Calculated properties

r2SCAN+rVV10 predicts that Rb<sub>2</sub>O<sub>2</sub> in Immm has a volume of 21.5 A^3/atom.
r2SCAN+rVV10 predicts that Pd<sub>3</sub>AuTl<sub>2</sub>Se in P4/nmm has a volume of 19.6 A^3/atom.